Computed values

Formula	Space group	System	Method	Remark	Result
(001)-oriented Ti2BO surface	I41/amd	-	r²SCAN	-	E_vac − E_F 2.11 eV
Co5Pt4	P4/mmm	-	r²SCAN	-	highest magnetic moment on any atom 2.20 μB; net magnetization 1.15 T; absolute DOS spin polarization at E_F 60 %; magnetic energy difference ΔE = E_other − E_FM (lowest-energy other order) 52 meV per magnetic atom
TlCaVO5	C2/c	-	r²SCAN	-	mean atomic volume 13.9 Å³/atom
(01-14)-oriented Zn2ScTe4 surface	P-3m1	-	r2SCAN+rVV10	-	surface energy per unit area 0.26 J/m2
NbPd	Pnma	-	r²SCAN	-	highest magnetic moment on any atom 0.75 μB; net magnetization 0.41 T; absolute DOS spin polarization at E_F 46 %; magnetic energy difference ΔE = E_other − E_FM (lowest-energy other order) 6 meV per magnetic atom
CaNiSn2	Cmcm	-	r²SCAN	-	mean atomic volume 22.9 Å³/atom
Zr2Mn2FeSi	Cmcm	-	r²SCAN	-	heat of formation -0.42 eV per atom
Mo4O7	P-1	(010) surface	RPBE	-	DFT (RPBE) adsorption energy for H* -0.50 eV
(01-12)-oriented GdO surface	R-3m	-	r2SCAN+rVV10	-	surface energy per unit area 0.92 J/m2
KTi4O6	P21/m	-	r²SCAN	-	heat of formation -2.85 eV per atom
(110)-oriented Ag2CrO4 surface	Fddd	spin-unpolarized	r²SCAN	-	surface energy per unit area 0.53 J/m2
(021)-oriented Cu2SiSe3 surface	Cc	-	r²SCAN	may be polar	surface energy per unit area 0.42 J/m2